Simulation summary

## NbTiMn$_2$La$_3$CaO$_{12}$ [#4]
r2SCAN+U results
elastic shear modulus: 69 GPa
modulus of elasticity: 179 GPa

## BiSiSe$_3$ [#148]
r2SCAN+rVV10 results
elastic shear modulus: 15 GPa
modulus of elasticity: 37 GPa

## beta-KSiH3 [Pnma]
DFT (r2SCAN) results
elastic shear modulus: 9 GPa
modulus of elasticity: 23 GPa

## Li2Mn3Rh2O10 [I41]
r2SCAN+U results
elastic shear modulus: 64 GPa
modulus of elasticity: 166 GPa

## CoBr2 [Pnnm]
r2SCAN+rVV10 results
elastic shear modulus: 22 GPa
modulus of elasticity: 58 GPa

## BeAl2TeSe3 [P1]
r2SCAN+rVV10 results
elastic shear modulus: 31 GPa
modulus of elasticity: 77 GPa

## TiO2-II [Pbcn]
DFT (r2SCAN) results
elastic shear modulus: 94 GPa
modulus of elasticity: 247 GPa
experiment: TiO2 (rutile, P42/mnm): shear modulus = 112.4 GPa (ultrasonic); TiO2 (tetragonal): Young's modulus = 283 GPa

## Mo$_6$Al$_4$O$_{15}$ [#167]
r2SCAN+U results
elastic shear modulus: 99 GPa
modulus of elasticity: 259 GPa

## NaCo9Si4 [I4/mcm]
DFT (r2SCAN) results
elastic shear modulus: 54 GPa
modulus of elasticity: 147 GPa

## antiperovskite AlLa$_3$N [#221]
DFT (r2SCAN) results
elastic shear modulus: 45 GPa
modulus of elasticity: 112 GPa

## VB$_4$ [#58]
DFT (r2SCAN) results
elastic shear modulus: 244.3 GPa
modulus of elasticity: 542 GPa

## BeF$_2$ [#122]
DFT (r2SCAN) results
elastic shear modulus: 16 GPa
modulus of elasticity: 34 GPa